compound  space group  method  result
GePrSc  I4/mmm  r²SCAN  bulk resistivity times mean free path along the axis where the product is largest 73.3 ×10⁻¹⁶ Ω m²; current spin polarization 62 %
KO9PtS2  P-1  r²SCAN  bulk resistivity times mean free path along the axis where the product is largest 531 ×10⁻¹⁶ Ω m²; current spin polarization -99 %
InTh2Zn2  Cmmm  r²SCAN  bulk resistivity times mean free path along the axis where the product is largest 28.6 ×10⁻¹⁶ Ω m²
Ag10BaIn2  Fmmm  r²SCAN  bulk resistivity times mean free path along the axis where the product is largest 23.0 ×10⁻¹⁶ Ω m²
Ni2Rh3Ir  P4/mmm  r²SCAN  bulk resistivity times mean free path along the axis where the product is largest 14.5 ×10⁻¹⁶ Ω m²
Y8BTe4Se3  R-3m  r2SCAN+rVV10  bulk resistivity times mean free path along the axis where the product is largest 56.5 ×10⁻¹⁶ Ω m²
Ba2Ge3Pt4Sn  P-4m2  r²SCAN  bulk resistivity times mean free path along the axis where the product is largest 40.3 ×10⁻¹⁶ Ω m²
Mg5Zn6  Cmmm  r²SCAN  bulk resistivity times mean free path along the axis where the product is largest 17.5 ×10⁻¹⁶ Ω m²
IrSr  R-3m  r2SCAN+rVV10  bulk resistivity times mean free path along the axis where the product is largest 238 ×10⁻¹⁶ Ω m²
Pu3PtIn3Ge2  P-62m  r²SCAN  bulk resistivity times mean free path along the axis where the product is largest 92.2 ×10⁻¹⁶ Ω m²; current spin polarization 45 %
BaNiZn3  Cmcm  r²SCAN  bulk resistivity times mean free path along the axis where the product is largest 29.3 ×10⁻¹⁶ Ω m²
CaPd9Zr2  P4/mmm  r²SCAN  bulk resistivity times mean free path along the axis where the product is largest 25.8 ×10⁻¹⁶ Ω m²
HfPtY  Pnma  r²SCAN  bulk resistivity times mean free path along the axis where the product is largest 31.6 ×10⁻¹⁶ Ω m²
GaPdSn  Pnma  r²SCAN  bulk resistivity times mean free path along the axis where the product is largest 18.1 ×10⁻¹⁶ Ω m²
Au3Ba2CuSb4  P-4m2  r2SCAN+rVV10  bulk resistivity times mean free path along the axis where the product is largest 60.6 ×10⁻¹⁶ Ω m²
Au3CuGa4La2  P-4m2  r²SCAN  bulk resistivity times mean free path along the axis where the product is largest 21.0 ×10⁻¹⁶ Ω m²
ScY3  Pmmn  r²SCAN  bulk resistivity times mean free path along the axis where the product is largest 32.0 ×10⁻¹⁶ Ω m²; current spin polarization -1 %
CGaTi3  P2/m  r²SCAN  bulk resistivity times mean free path along the axis where the product is largest 24.7 ×10⁻¹⁶ Ω m²
LaPd2Si  Cmcm  r²SCAN  bulk resistivity times mean free path along the axis where the product is largest 23.9 ×10⁻¹⁶ Ω m²
Ho3ReB7  Cmcm  r²SCAN  bulk resistivity times mean free path along the axis where the product is largest 50.6 ×10⁻¹⁶ Ω m²; current spin polarization 1 %
PdY2Zn3  Pmm2  r²SCAN  bulk resistivity times mean free path along the axis where the product is largest 15.1 ×10⁻¹⁶ Ω m²
MgNi2Zn  P4/mmm  r²SCAN  bulk resistivity times mean free path along the axis where the product is largest 18.2 ×10⁻¹⁶ Ω m²
Ga12MnY3  P4/mmm  r²SCAN  bulk resistivity times mean free path along the axis where the product is largest 16.9 ×10⁻¹⁶ Ω m²; current spin polarization -9 %
NbBeBi  Cmcm  r2SCAN+rVV10  bulk resistivity times mean free path along the axis where the product is largest 67.9 ×10⁻¹⁶ Ω m²
GaZn15  P-6m2  r²SCAN  bulk resistivity times mean free path along the axis where the product is largest 12.7 ×10⁻¹⁶ Ω m²
EuNaP2Pt2  P63/mmc  r²SCAN  bulk resistivity times mean free path along the axis where the product is largest 33.2 ×10⁻¹⁶ Ω m²; current spin polarization -37 %
CrRh2Ru  I4/mmm  r²SCAN  bulk resistivity times mean free path along the axis where the product is largest 16.0 ×10⁻¹⁶ Ω m²
BaPd3Sn2  P6mm  r²SCAN  bulk resistivity times mean free path along the axis where the product is largest 29.0 ×10⁻¹⁶ Ω m²
Ge3Ti2Zn  Amm2  r²SCAN  bulk resistivity times mean free path along the axis where the product is largest 20.1 ×10⁻¹⁶ Ω m²
InIr3La6  P21/m  r²SCAN  bulk resistivity times mean free path along the axis where the product is largest 63.3 ×10⁻¹⁶ Ω m²
BiPd15Sc4  P4/mmm  r²SCAN  bulk resistivity times mean free path along the axis where the product is largest 27.9 ×10⁻¹⁶ Ω m²
AsBiSb2Y4  P2/m  r2SCAN+rVV10  bulk resistivity times mean free path along the axis where the product is largest 96.0 ×10⁻¹⁶ Ω m²